DFT results

[HISS] TaNb6 (I4/mmm, no. 139): volume = 17.9 Å³ per atom
[DFT-PBEsol] CdCuZn2O4 (P2/m): volume = 10.6 Å³ per atom